formula  symmetry  case  method  result
Cd4ZnO5  I4/m, tetragonal  -  DFT (PBE)  energy of formation -1.05 eV/atom
SnNbGe2  P-4m2, tetragonal  -  MACE-MPA-0 (machine-learned potential)  lowest optical phonon at the zone centre (negative if imaginary) 20.70 cm⁻¹
In2Ga6Se5S3  P3m1, trigonal  -  HSE06@PBE  theoretical band gap 1.44 eV
Ni6Al7In2  R3, rhombohedral  ε = +2.4% along [1-100], all other strain components zero  RPBE  density of states within about 0.4 eV of the Fermi level 0.309 states/eV per atom